Computed values

| formula | symmetry | system | method | remark | result |
|---|---|---|---|---|---|
| Mg$_{2}$MnS$_{6}$Sc$_{2}$(110) slab | C2/m, monoclinic | 10.4 Å film | HSE06 | - | EA 3.48 eV |
| AgAl | P3m1, trigonal | substitutional Zn on the Al site (ZnAl) (site 1 of 3), 8.33% Zn | LDA | - | DOS within ~0.4 eV of E$_{F}$ 0.310 states/eV per atom |
| MoNiSi | Pnma | (100) surface, 11.9 Å film | SOGGA | - | DOS within ~0.2 eV of E$_{F}$ 0.674 states/eV per atom |
| Bi$_{2}$NiO$_{6}$ | Pnnm, orthorhombic | - | PBEsol+DMFT | - | maximum long-time d-shell magnetic moment in the paramagnetic phase 0.244 μ_B; highest instantaneous on-site magnetic moment of the d electrons 1.248 μ_B |
| O$_{16}$Ti$_{5}$V$_{3}$ | P1, triclinic | - | WC | doubtful: it includes the strain energy of another functional's geometry | enthalpy of mixing ΔH$_{mix}$ from the Pbca end members TiO$_{2}$ and VO$_{2}$ 20.25 meV/atom |
| BSe | - | Si substituting for B in a sheet, 1 in 32 | HSE03 | doubtful | EA 3.03 eV |
| C$_{2}$N$_{2}$Nb$_{3}$Ta$_{5}$ | P3m1, trigonal | neutral Nb vacancy (VNb) (site 2 of 3), 48-atom cell, from the pure elements | LDA | doubtful: it includes the strain energy of another functional's geometry | formation energy 3.71 eV |
| Ba2CoNiGa4 | P-1 | - | HSE06 | doubtful: it includes the strain energy of another functional's geometry | enthalpy of mixing ΔH$_{mix}$ from the Cmcm end members BaNiGa$_{2}$ and BaCoGa$_{2}$ -1.687 meV/atom |
| Ga2Al2BAs5 | R3m | (11-20) surface, 7.8 Å film | HSE06 | - | ionization energy 5.55 eV |
| Br$_{6}$FeZr | C2/m, monoclinic | substitutional S on the Br site (SBr) (site 2 of 2), 1 in 24 | PET-OMat-S (machine-learned potential) | doubtful: it includes the strain energy of another functional's geometry | substitutional energy 1.25 eV |
| CaCd$_{2}$Cs$_{2}$O$_{4}$ | C2/m, monoclinic | substitutional As on the O site (AsO) (6-fold site), 1 in 12 | r2SCAN | - | substitutional energy 4.12 eV |
| In2Ga2S3Se | Cm | sheet, 1 layer | rev-vdW-DF2 | doubtful | ionization energy 6.47 eV |
| CoLa$_{2}$ | R-3m, rhombohedral | - | WC | - | calculated band-gap energy 0.00 eV |
| ordered Pt$_{3}$Si$_{0.25}$Ge$_{0.75}$ | Cm, monoclinic | - | PET-OMat-S (machine-learned potential) | - | B$_{0}$ 190 GPa |
| AsSe$_{5}$Y$_{6}$ | C2/m, monoclinic | neutral Se vacancy (VSe) (site 2 of 3), 36-atom cell | HSE06 | - | DOS within ~0.4 eV of E$_{F}$ 0.417 states/eV per atom |
| Ir3RhCo4 | R3m | (11-20) surface, 4.0 Å film | PBEsol | - | magnetization M 0.87 μB per atom |
| BaTeSe | Imm2 | neutral Se-on-Te antisite (4-fold site), 36-atom cell, from the pure elements | r2SCAN | - | formation energy 0.23 eV |
| delafossite CuInO$_{2}$ | R-3m, rhombohedral | substitutional Zr on the In site (ZrIn), 1 in 7 | HSE06 | - | calculated largest gap near E$_{F}$ 1.568 eV; calculated energy separation between the highest filled and lowest empty states 0.000 eV |
| NaReO4 | I41/a | (101) surface, 9.8 Å film | AM05 | - | EA 3.17 eV |
| B$_{2}$Ta | P-3m1, trigonal | substitutional Ba on the Ta site (BaTa), 1 in 18 | HSE06 | - | DOS within ~0.4 eV of E$_{F}$ 0.257 states/eV per atom |
| CuCr5Se8 | I-4m2 | neutral Se vacancy (next to 3 Cr and 1 Cu), 28-atom cell | PBEsol | - | DOS within ~0.4 eV of E$_{F}$ 0.314 states/eV per atom; spin polarisation near the Fermi level 94.17 %; total spin magnetic moment of the cell 32 μ_B; largest on-site spin moment 3.259 μ_B |
| BaGe$_{4}$Pd$_{4}$(001) slab | I4/m, tetragonal | 4.8 Å film | SCAN+rVV10 | - | work function 4.76 eV |
| Y5Ga2Sn | Fmmm | Sb substituting for Sn, 1 in 4 | PET-MAD-S 1.6 (machine-learned potential) | - | substitutional energy -0.68 eV |
| AuBi$_{4}$Pd$_{2}$(10-11) slab | R-3m, rhombohedral | 11.8 Å film | HISS | - | calculated band-gap energy 0.00 eV |